{"formula": "Ge3STe5", "sg": "P3m1", "case": "on the lattice of Zr3STe5", "xc": "rVV10", "density of states within about 0.2 eV of the Fermi energy [states/eV per atom]": 0.798}